## F at the 70° (10 -6 -4 1)/(8 -6 -2 -9) asymmetric GB in hcp Ru, lowest arrangement found, 3.97 solute atoms per nm²
r²SCAN results
remark: the solute changed the boundary's structure; a lower structure may exist
closest F-Ru approach: 2.02 angstrom
mean QTAIM charge of the F solute atoms: -0.67 e
Voronoi volume averaged over the fluorine impurity atoms: 13.6 Å3